DFT results

| formula | method | remark | ΔHr(T = 298 K) [kJ/mol] |
|---|---|---|---|
| addition reaction RuO4 + GeH4 → RuO2(GeH3O)(OH) in the gas phase | r2SCAN-D4//ωB97X-D3(BJ) | not checked against measurements | -179.5 |